DFT results

## Nb₂CN (P4/mmm, #123)
r²SCAN results
volume: 11.0 Å³/atom

## MgRh₄O₈ (R3m, #160)
MACE-MPA-0 (machine-learned potential) results
volume: 12.3 Å³/atom

## Cd₂PH (P6̄m2, #187), at 6 gigapascals
CHGNet 0.3.0 (machine-learned potential) results
volume: 19.0 Å³/atom

## Al₂NP (R3m, #160)
PBEsol results
volume: 15.0 Å³/atom

## Ta3Ni4 (R-3)
PBE results
volume: 14.0 Å³/atom

## PdNiSn₂ (Pmn2₁, #31)
MACE-MPA-0 (machine-learned potential) results
volume: 18.6 Å³/atom

## HfNb₅C₅ (Cm, #8)
PBE results
volume: 12.4 Å³/atom

## Cd₄MnS₅ (R3m, #160), (0001)-plane biaxial strain: -1%
WC results
volume: 24.1 Å³/atom

## Ni₂AlSb (P4mm, #99), (100)-plane biaxial strain: +1.5%
MACE-MPA-0 (machine-learned potential) results
volume: 15.1 Å³/atom

## TaNb₂P₃ (Cm, #8)
PBE results
volume: 16.1 Å³/atom

## ScInAlN₃ (Imm2, #44), -1% uniaxial strain parallel to [001]
PBE results
volume: 11.1 Å³/atom

## V2TaTiC4 (P2/c), -1.5% biaxial strain in the (100) plane
r²SCAN results
volume: 9.6 Å³/atom